Computed values

Compound	Space group	System	Method	Change in relaxation volume upon pair formation [Å3]	Largest displacement among the host lattice atoms [Å]	net Bader charge of molybdenum [e]	Closest Mo-Cu contact [Å]	Distance of the molybdenum atom from its nominal lattice position [Å]	net Bader charge of boron [e]
Cu	Fm-3m	Mo_Cu-B_i pair, 108-site supercell, 4.11 Å apart, sharing 1 host neighbour, B beside 6 Cu	r2SCAN	0.1	0.22	0.54	2.54	0.03	-0.25